{"compound": "Sr3Ta2O8", "space_group": "#166", "method": "DFT-PBEsol", "formation energy [eV per atom]": -3.02}
{"compound": "LiYS2", "space_group": "#141", "system": "neutral Y vacancy defect, simulation box of 32 atoms", "method": "DFT-r2SCAN", "remark": "doubtful: the moment doesn't fit the electron count, so bands are partly filled on this k-mesh", "total magnetic moment per cell [μ_B]": 2.644, "maximum atom-resolved spin moment [μ_B]": 0.532}